First-principles data

tetragonal Ba3ZnP2O in P4/mmm, No. 123 was studied in PBEsol, where its directionally averaged hole effective mass (harmonic mean) equals 0.298 mₑ, its Hill-averaged shear modulus GH equals 10.78 GPa, its Young's modulus E in the Hill approximation equals 29.63 GPa, its elastic constant C11 equals 58.75 GPa and its elastic constant C12 equals 23.53 GPa.
SbNSe in P21/c (+2% biaxial strain in the (001) plane, other dimensions held) was studied in rev-vdW-DF2, where its directionally averaged hole effective mass (harmonic mean) equals 0.311 mₑ, its strain energy equals 0.610 meV/atom and its average in-plane stress (tensile positive) equals 0.224 GPa.